* initially bare Si(111), with adatoms and rest atoms (2×2), after adsorbing 2.0 HF per nm², 1.53 nm² cell: r2SCAN+rVV10 (remark: a rebuilt layer, which a real surface needn't reach) mean Bader charge of added F bonded to 1 Si -0.88 e, d_F-Si (avg.), added F bound to 1 Si 1.599 angstrom
* restructured clean β-Si₃N₄(0001) after a surface hydrogen uptake of 5.3 atoms nm⁻², A = 1.50 nm² per surface cell: r2SCAN+rVV10 (remark: a rebuilt layer, which a real surface needn't reach) mean Bader charge of added H bonded to 1 Si -0.71 e, d_H-Si (avg.), added H bound to 1 Si 1.475 angstrom